DFT results

Si(001) surface covered with SiO2, Si dangling bond (backed by three Si, a centre of the Pb family) near the interface, depth 1.0 Å in Si at interface 1, EF at the Si valence-band maximum, relative to isolated H2 molecules | DFT-HSE06 (remark: one site in one model; not checked against measurements) | formation energy starting from the H-saturated site, charge state q = +1: 1.54 eV | formation energy starting from the H-saturated site, charge state q = 0: 1.23 eV | formation energy starting from the H-saturated site, charge state q = -1: 2.00 eV
dangling bond of C3≡Si• type near the SiO2/4H-SiC(1-100) interface, 0.4 Å into the 4H-SiC from interface 2, Fermi level at the VBM of 4H-SiC, against H2 molecules | DFT-r2SCAN (remark: one site in one model; a nearby site is lower; a lower state of another sort isn't counted; not checked against measurements) | formation energy starting from the H-saturated site, charge state q = 0: 1.46 eV
Si dangling bond (backed by three N) near the interface of SiO2 on Si3N4, 6.8 Å into the amorphous Si3N4 from interface 1, Fermi level at the VBM of amorphous Si3N4, against H2 molecules | HISS (remark: one site in one model; a nearby site is lower; a lower state of another sort isn't counted; not checked against measurements) | formation energy starting from the H-saturated site, charge state q = 0: 1.63 eV